With HSE06 on r2SCAN geometries, we obtain for an O atom (bonded to 2 In and 1 Zn; 3.77 Å from the defect) at an O vacancy (charge 0; the missing O was bonded to 2 In and 1 Zn; nearest metals In at 1.3 Å, In at 2.2 Å, Zn at 2.8 Å, Ga at 3.2 Å and In at 3.5 Å) in amorphous In-Ga-Zn-O (In:Ga:Zn = 3:1:1) (remark: such values missed their lab check; a learned potential made the glass; includes a lasting rearrangement of the glass) a ¹⁷O quadrupolar coupling constant C_Q of 4.56 MHz.
Calculations on the Si-terminated (210) surface of TiSi (indexed with b < c < a) with a layer of adsorbed Ti atoms (0.97 nm² cell) with rev-vdW-DF2 (remark: lies above a mixture of thinner and denser layers in rev-vdW-DF2; the program warned about an electronic state) yield a work function for an areal density of 6.2 adsorbates per nm² of 3.68 eV, an adsorbate Bader charge, averaged over the adlayer, at 6.2 adsorbates/nm² of 0.39 e, a work function for an areal density of 8.2 adsorbates per nm² of 3.79 eV, an adsorbate Bader charge, averaged over the adlayer, at 8.2 adsorbates/nm² of 0.30 e, a work function for an areal density of 10.3 adsorbates per nm² of 3.98 eV and an adsorbate Bader charge, averaged over the adlayer, at 10.3 adsorbates/nm² of 0.28 e.
Calculations on the ligand transfer F* + Al(CH3)3 → CH3* + AlF(CH3)2, which hands CH3 to a top Si atom (originally bonded to 3 O and 1 F) on α-cristobalite SiO2(101) with 4.9 F per nm² (1.63 nm² cell) with transition-state theory on r2SCAN+rVV10 (remark: this method missed its lab check on barriers; a higher saddle may lie on the way) yield a base-10 logarithm of the forward rate per unoccupied site in s⁻¹, from the gas at 1 Torr, 150 °C of -2.7, a base-10 logarithm of the forward rate per unoccupied site in s⁻¹, from the gas at 1 Torr, 250 °C of -2.2, a base-10 logarithm of the forward rate per unoccupied site in s⁻¹, from the gas at 1 Torr, 350 °C of -1.9, a log10(k/s⁻¹) from the adsorbed state at 150 °C of 4.0, a log10(k/s⁻¹) from the adsorbed state at 250 °C of 5.4 and a log10(k/s⁻¹) from the adsorbed state at 350 °C of 6.3.
Calculations on interstitial O in the coincidence interface between Ta-terminated WC-type TaN(0001) and Si-terminated NiSi₂(111) (one solute atom per 0.88 nm², matched at 7:12 surface cells, rotated by 10.9°, TaN strained by -1% and -1%) with DFT (PBEsol) (remark: not checked against measurements; an idealized interface, with no sites tried inside the TaN) yield a segregation energy at the most stable site, relative to an interstitial site in bulk NiSi₂ (negative = favourable) of -2.03 eV.
With rev-vdW-DF2//r2SCAN+rVV10, we obtain for the reaction [CHO2]* + HfCp(NMe2)3 → NMe2* + [CHO2]Hf(C5H5)(NMe2)2* (HfCp(NMe2)3 = (cyclopentadienyl)tris(dimethylamido)hafnium) at a full inhibitor layer of HCOOH (bound by HCOOH → CHO2* + ½ H2; 7.4 per nm²), less one molecule per cell, on bare W(110) (1.48 nm² cell) (remark: not checked against measurements; an unconfirmed saddle) an ETS relative to the separated reactants of 1.93 eV and an activation barrier from the adsorbed state of 2.79 eV.
Calculations on the etch step *ReF5 + *F → ReF6(g) (the Re is an adatom, and takes F from the terrace) on F-covered Re(0001) (3.8 F atoms per nm² on the terrace) (1.05 nm² cell) with transition-state theory on r2SCAN+rVV10 (remark: not checked against measurements; a higher saddle may lie on the way; the products lie above the transition state) yield a base-10 logarithm of the rate constant over the barrier, in s⁻¹, at 25 °C of -10.9, a base-10 logarithm of the rate constant over the barrier, in s⁻¹, at 250 °C of -0.8 and a base-10 logarithm of the rate constant over the barrier, in s⁻¹, at 600 °C of 4.6.
With r2SCAN+rVV10, we obtain for a polar o-phase (Pca21) ZrO₂ (101) film with 8 layers of metal ions and vacuum on both sides (polar axis c, at +1.5% biaxial strain, bare) (remark: the same calculation in HSE06 missed its lab check; it may have no barrier to the lower form; only metastable; the k-mesh can miss a band edge) a bulk-referenced ionization potential of the positively polarized surface of 5.87 eV and a bulk-based ionization potential (IP) of the negative polar face of 7.13 eV.
With HSE06 (partly with r2SCAN force constants) + T-matrix and Boltzmann transport, we obtain for Ta at the Hf position in monoclinic HfO₂ (charge +1, no free-carrier scattering, 1e20 defects/cm³, 300 K, relaxation-time approximation) (remark: the same calculation in r2SCAN missed its lab check on dopants that give free carriers; the defect's scattering is probably a little low; the change in the bonds probably reaches beyond the atoms calculated; the host's anharmonic force constants fit less well than usual) a cut-off frequency below which phonon modes account for 50% of the lattice heat conduction of 2.3 THz and a phonon mean free path (MFP) at which cumulative κ reaches 50% of the total of 41 nm.
Calculations on gaseous Zn(OH) (name: hydroxozinc) with binary-encounter-Bethe (BEB) theory on Hartree-Fock orbitals with an ωB97M-V threshold (remark: not checked against measurements) yield a total electron-impact ionization cross section at 70 eV of 4.80 Å², a total electron-impact ionization cross section at 100 eV of 4.85 Å², a total electron-impact ionization cross section at 200 eV of 4.25 Å², a total electron-impact ionization cross section at 500 eV of 2.85 Å² and a total electron-impact ionization cross section at 1000 eV of 1.86 Å².
Calculations on interstitial Si in 4H-SiC [P63mc] (net spin 0 μB at charge +4 and 1 μB at charge +3, in a metastable form at charge +4) with r2SCAN meta-GGA (remark: one charge is never the lowest (negative U); one charge would lose its carrier to a band; such values missed their lab check) yield a Franck–Condon shift dFC in charge state +4, from the geometry of charge state +3 of 0.32 eV, a Huang–Rhys factor in charge state +4, starting from the geometry of charge state +3 of 5.9, an effective vibrational energy ħΩ of the charge +4 state along the +4/+3 configuration coordinate of 44 meV, a Franck–Condon shift dFC in charge state +3, from the geometry of charge state +4 of 0.35 eV, a Huang–Rhys factor in charge state +3, starting from the geometry of charge state +4 of 6.1 and an effective vibrational energy ħΩ of the charge +3 state along the +4/+3 configuration coordinate of 49 meV.
Calculations on a defect pair of C at the Si position and a H interstitial in beta-N₄Si₃ (net spin 1 μB at charge 0 and 0 μB at charge -1, in a metastable form at charge 0) with HISS (remark: it has rearranged away from the named sites; one charge is never the lowest (negative U); such values missed their lab check) yield a spectral width of the emission at T = 0 K (e⁻ capture, initial q = 0) of 0.72 eV and a PL FWHM (0 K, hole capture, initial charge -1) of 0.70 eV.
Calculations on an isolated Nb atom on suspended single-layer h-BN containing a hexavacancy whose 6 edge atoms are each passivated by one H with r2SCAN+rVV10 (remark: not checked against measurements) yield a penetration barrier through the sheet from the landing site of 0.35 eV and an out-of-plane migration barrier through the layer, starting at the deepest site of 0.51 eV.
Calculations on an O atom (bonded to 1 In and 3 Zn; 3.83 Å from the defect) at interstitial H (charge +1; as a hydroxyl; nearest metals Zn at 2.5 Å, Zn at 2.5 Å, Zn at 2.6 Å, Zn at 2.6 Å and Zn at 2.6 Å) in a-InZnO (In:Zn = 1:3) with r2SCAN meta-GGA (remark: not checked against measurements; a learned potential made the glass; includes a lasting rearrangement of the glass; without the cell's charged background, about 0.2 eV higher per unit of positive charge; with the core hole its sign may differ) yield an initial-state O 1s core-level binding energy shift relative to the O average in the defect-free film of 0.05 eV and a ΔEB(O 1s, initial state) with respect to the same site in the defect-free cell of -0.12 eV.
Calculations on gaseous Bi(OMe)2 (name: dimethoxobismuth) with B2GP-PLYP-D3(BJ)//ωB97X-D3(BJ) (remark: not checked against measurements) yield a VIE of 7.50 eV, an adiabatic ionization energy of 7.03 eV, a vertical electron affinity of 1.14 eV, an EA (adiabatic) of 1.45 eV and an E(neutral) − E(anion) at the anion's equilibrium geometry of 1.51 eV.
Calculations on gaseous RuH2(PF3)2 (name: dihydridobis(trifluorophosphine)ruthenium) with binary-encounter-Bethe (BEB) theory on Hartree-Fock orbitals with an ωB97M-V threshold (remark: not checked against measurements; Hartree-Fock's electronic state may differ from DFT's) yield a maximum total ionisation cross section by electron impact of 15.9 Å² and an electron kinetic energy at the ionisation cross-section peak (E_peak) of 101 eV.
With r2SCAN with HSE06 band edges + a polaron self-interaction correction, we obtain for Mg at the In position in ordered In₀.₁₂₅Al₀.₈₇₅N [Cm, monoclinic] (an ordered alloy) (remark: this method missed its lab check on levels) a zero-phonon line energy E_ZPL for capture of an electron by the defect with charge 0 of 3.52 eV, a Franck–Condon shift for electron capture at charge 0 of 0.65 eV, an avg. phonon energy (e⁻ capture at q = 0) of 74 meV, a lower limit of the Huang-Rhys parameter for electron capture at q = 0 of 8.9, a classical activation energy for non-radiative electron capture by a centre of charge 0 of 3.13 eV and a spectral width of the emission at T = 300 K (e⁻ capture, initial q = 0) of 0.55 eV.
With LDA on r2SCAN+rVV10 geometries, we obtain for a shorted capacitor of polar (Pca21) Hf0.5Zr0.5O2 (001) between Ti-ended TiN(111) electrodes (8 cation planes thick, ordered alloy, rock-salt TiN strained to fit the film, abrupt single-domain model, polarization counted from cubic fluorite, with 1/6 O added for each outermost cation at its top interface) (remark: not checked against measurements; sensitive to spin) a change in mean electron barrier of both interfaces on polarization reversal (Pup − P_down) of 0.17 eV.
Calculations on the etch step *AlF3 + HF(g) → *AlF3-F + H (on 1 O) (HF splitting its H-F bond) on fluorinated α-Al2O3(0001), with 15.3 bridging F per nm² (1.37 nm² cell) with rev-vdW-DF2//r2SCAN+rVV10 (remark: not checked against measurements) yield an adsorption energy E_ads before reaction (negative = exothermic) of -0.13 eV.
Calculations on the reaction Rh(EtCp)(chd)* → Rh(cyclo[CH2CHCHCHCHCH])(EtCp)* + H* on Rh(211) (chd: 1,3-cyclohexadiene) with rev-vdW-DF2 (remark: further bonds break past the saddle) yield a C-H separation at the saddle point for the dissociating bond of 1.51 angstrom, an abs(ν_imag) at the TS, rigid slab of 891 cm^-1, a transition-state net Bader charge of the adsorbate of -0.24 e and a ΔZPE‡ (forward) of -0.16 eV.
Calculations on substitutional Rh on the Ru site at the maximum of the generalized stacking fault energy (GSFE) curve for 1/3[11̄00] slip on the (0001) plane in Ru [P6₃/mmc, hexagonal] with RPBE on r2SCAN geometries (remark: not checked against measurements; the reference site may not be converged) yield a segregation energy at the site closest to the fault plane (negative = bound) of -0.170 eV.
Calculations on the band of the wag of NH2 bonded to Si (one mode per cell) at the reacting site after the step NH3(g) → NH2* + H* (at the two atoms of one dimer (bare Si and bare Si)) on clean Si(001)-(2×1) surface (2.4 nm² cell) with DFT (PBEsol) (remark: not checked against measurements; the product may have lower forms) yield an integrated IR absorption intensity per cell, polarised along the surface normal of 0.1 km/mol.
With rev-vdW-DF2, we obtain for the reaction SiHBr* → SiBr* + H* on Si-terminated tetragonal MoSi2(112) (remark: this method missed its lab check; the barrier may be too low, as DFT didn't follow the whole path) an energy barrier for the surface reaction from the adsorbed initial state of 0.59 eV.
With LAK ΔSCF on r2SCAN geometries, we obtain for an In atom (with a share of the trapped electrons; neighbours O at 2.09, 2.13 and 2.36 Å; nearest metal In at 2.74 Å; 2.5 Å from the defect) at an O vacancy holding one H (charge -1; as H on metal; the missing O was bonded to 2 In and 2 Zn; nearest metals Zn at 1.9 Å, In at 2.0 Å, In at 2.5 Å, Zn at 2.8 Å and In at 3.5 Å) in amorphous InGaZnO₄ quenched at 270 K/ps (remark: not checked against measurements; a learned potential made the glass; metals trap two of the electrons, and in HSE06 such forms are almost never as stable as charge +1; includes a lasting rearrangement of the glass; without the cell's charged background, about 0.2 eV higher per unit of positive charge) an In 3d XPS binding energy shift vs. the mean over In atoms in the defect-free film of -0.05 eV.
Calculations on substitutional Ge at the Sc site 2.6 Å below the Al/Sc-terminated Al₃Sc(111) surface with r2SCAN+rVV10 on rescaled rev-vdW-DF2 geometries (remark: the same calculation in rev-vdW-DF2 missed its lab check on pure metals) yield a Ge_Sc defect formation energy with chemical potentials from solid Ge and solid Sc of 2.92 eV and a segregation energy E_seg with respect to the same type of site at a depth of 4.9 Å (negative if this site is favoured) of -0.46 eV.
Calculations on an isolated neutral Li–W atom pair (lowest electronic state found, relative to the separate atoms) with scalar-relativistic CCSD(T) (remark: not checked against measurements; lacks spin-orbit coupling, which matters here) yield an interaction energy at a separation of 0.7 Å of 122.0 eV, an interaction energy at a separation of 0.8 Å of 75.17 eV, an interaction energy at a separation of 0.9 Å of 46.85 eV, an interaction energy at a separation of 1 Å of 29.38 eV, an interaction energy at a separation of 1.1 Å of 18.64 eV and an interaction energy at a separation of 1.2 Å of 12.10 eV.
Calculations on the reaction cyclo[CCH2CHCHCHCHCHCH]* → CH2CCHCHCHCHCHCH* on Al-terminated θ-CuAl2(001) with harmonic transition-state theory on optB88-vdW//rev-vdW-DF2 (remark: the same calculation in rev-vdW-DF2 missed its lab check on barriers) yield a log10(kf/s⁻¹) at 200 °C of 0.3, a log10(kf/s⁻¹) at 300 °C of 2.6, a log10(kf/s⁻¹) at 400 °C of 4.2 and a base-10 logarithm of the reverse reaction rate constant in s⁻¹ at 300 °C of -4.6.
With r2SCAN meta-GGA, we obtain for an In atom (bonded to 6 O; 2.70 Å from the defect) at interstitial H (charge -1; as a hydroxyl; nearest metals Ga at 2.5 Å, In at 2.7 Å, Ga at 2.8 Å, In at 3.0 Å and Zn at 3.1 Å) in amorphous In-Ga-Zn-O (In:Ga:Zn = 1:1:2) (remark: not checked against measurements; a learned potential made the glass; the structure isn't a minimum in HSE06; metals trap two of the electrons, and in HSE06 such forms are almost never as stable as charge +1; includes a lasting rearrangement of the glass; without the cell's charged background, about 0.2 eV higher per unit of positive charge; with the core hole its sign may differ) an initial-state In 1s core-level binding energy shift relative to the In average in the defect-free film of 0.09 eV and a ΔEB(In 1s, initial state) with respect to the same site in the defect-free cell of 0.25 eV.
With optB88-vdW on rev-vdW-DF2 geometries, we obtain for an ordered monolayer of the phosphonic acid C12H27O3P (R-PO(OH)2 → RPO3H* + ½ H2, R = dodecyl) on bare Au(111) surface (3.43 molecules per nm², 1 per cell) (remark: not checked against measurements; noisy by about 0.05 eV; without the herringbone reconstruction) a bare-substrate work function of 5.47 eV.
Calculations on an O atom (bonded to 2 Si at 1.61 to 1.64 Å with an angle of 137°; 2.6 Å from the defect's centre; 5.4 Å into the amorphous SiO2 from the interface) at an O vacancy (charge 0; 4.7 Å into the amorphous SiO2 from the interface) in a stack of SiO₂/Si₀.₇₅Ge₀.₂₅(110) system with the in-plane lattice parameter fixed to that of Si with PBEsol ΔSCF on HSE06 geometries (remark: atoms' shifts narrowly missed their lab check; one small model of the interface) yield an O 1s CLS vs. mean BE inside defect-free a-SiO₂ of -0.11 eV, an initial-state (IS) core-level shift ΔEIS of O 1s, with the mean binding energy inside the defect-free amorphous SiO₂ taken as zero of 0.14 eV and a final-state term in ΔEB(O 1s), taking the interior mean of the defect-free amorphous SiO₂ as zero of -0.25 eV.
With HSE06-D3//r2SCAN+rVV10, we obtain for atomic Cl adsorbed on hydroxylated hexagonal La2O3(0001), with 10.0 OH per nm² (coverage 0.83 per nm²) (remark: not checked against measurements; one of several forms of this termination; the surface is metastable, as it has a lower form) an E_ads (negative for stable adsorption) of -2.35 eV and an E_ads (vs. ½ Cl₂) of -1.04 eV.
Calculations on the initial uptake of TaCl5 after the inhibitor butanethiol (100 Pa; a layer with a one-molecule gap in each cell wherever it stays) on Cu(111) (clean) vs. a-SiO₂ (4.1 OH nm⁻²) (precursor at 10 Pa) with transition-state theory on optB88-vdW//r2SCAN+rVV10 (no better than guessing on published processes) (remark: r2SCAN+rVV10 missed its lab check on sticking probabilities; first steps on ideal surfaces, not a film's selectivity; one patch of a glass that a learned potential made; the limits are for a further step that takes 1 s or no time; the slab has a lower form; this approach missed its lab check on selectivity) yield a lower bound on the uptake rate on Cu(111) relative to that on SiO₂ at 250 °C, as log10 of -19.7 and an upper bound on log10 of the uptake-rate ratio, Cu(111) to SiO₂, at 250 °C of -8.5.
Calculations on an O vacancy holding two H in amorphous In-Ga-Zn oxide (In:Ga:Zn = 1:2:1) (Fermi level at the conduction band minimum, against ½O2 and ½H2) with HSE06 hybrid DFT (remark: a learned potential made the glass; not checked against measurements) yield a std. dev. of formation energy over sites, q = +2 of 0.32 eV and a std. dev. of formation energy over sites, q = 0 of 0.32 eV.